With SCAN+rVV10, we obtain for Ag12InAu3 (Im-3m) (remark: doubtful: it includes the strain energy of another functional's geometry) an Ag3In–Ag3Au mixing energy (Pm-3m endmembers as reference) of -3.311 meV atom⁻¹.
Calculations on Ag6InAu (P4/mmm) with PET-OMat-S (machine-learned potential) yield an Ag3In–Ag3Au mixing energy (Pm-3m endmembers as reference) of -10.89 meV atom⁻¹.